Crystal, Space group, System, Functional, Remark, Result
CdCoOS, -, "(100) thin film, about 11 Å thick (on the ordered crystal's own axes), with Zn for the outermost Cd", BEEF-vdW, "doubtful: the cells may differ in a second way, such as a distortion that only some of them made, so their differences needn't come from the stated change", DOS near E_F (about ±0.2 eV) 0.459 states/eV per atom; spin polarisation near the Fermi level -68.21 %; maximum local spin moment 2.276 μB
TaRu3Al2, P4/mmm, "(110) face, 4.3 Å film", r2SCAN meta-GGA, -, DOS near E_F (about ±0.2 eV) 1.139 states/eV per atom
Ca2Mg6Y, P6/mmm, "(10-10) surface, 7.9 Å film", r2SCAN meta-GGA, doubtful, DOS near E_F (about ±0.2 eV) 1.010 states/eV per atom
TiTa2W8, C2/m, "(001) face, 13.7 Å film", r²SCAN+SOC, -, DOS near E_F (about ±0.2 eV) 0.670 states/eV per atom